Computed values

polar orthorhombic (Pca21) HfO2 with Sr on 6.25% of the cation sites and Ta on 12.5% of the cation sites (stress-free, one quasi-random Hf26Ta4Sr2O64 cell, single domain, axis 1 the long one and 3 along the polarization as counted from fluorite) was studied in HSE06 (remark: not checked against measurements), where its elastic constant C11 equals 286 GPa, its elastic constant C22 equals 387 GPa, its elastic constant C33 equals 391 GPa, its elastic constant C23 equals 127 GPa, its elastic constant C13 equals 83 GPa and its elastic constant C12 equals 113 GPa.
Within r²SCAN, polar o-HfO2 co-doped on the cation sublattice with Y (6.25%) and P (6.25%) (stress-free, one quasi-random Hf28Y2P2O64 cell, single domain, axis 1 the long one and 3 along the polarization as counted from fluorite) (remark: not checked against measurements) is found to have an elastic constant C11 of 274 GPa, an elastic constant C22 of 333 GPa, an elastic constant C33 of 344 GPa, an elastic constant C23 of 119 GPa, an elastic constant C13 of 97 GPa and an elastic constant C12 of 115 GPa.
polar orthorhombic Hf0.5Zr0.5O2 whose cation sites are 6.25% La and 6.25% Gd, with 3.12% of the O sites vacant to compensate (stress-free, one quasi-random Hf14Zr14La2Gd2O62 cell, single domain, axis 1 the long one and 3 along the polarization as counted from fluorite) was studied in r2SCAN+rVV10 (remark: not checked against measurements), where its elastic constant C11 equals 326 GPa, its elastic constant C22 equals 362 GPa, its elastic constant C33 equals 365 GPa, its elastic constant C23 equals 132 GPa, its elastic constant C13 equals 118 GPa and its elastic constant C12 equals 140 GPa.
wurtzite GaN co-doped with Ca (8.33% of cation sites) and Nb (4.17% of cation sites) (stress-free, one quasi-random Ga42Ca4Nb2N48 cell, single domain) was studied in r2SCAN+rVV10 (remark: not checked against measurements), where its elastic constant C11 equals 307 GPa, its elastic constant C12 equals 130 GPa, its elastic constant C13 equals 110 GPa, its elastic constant C33 equals 311 GPa and its elastic constant C44 equals 81 GPa.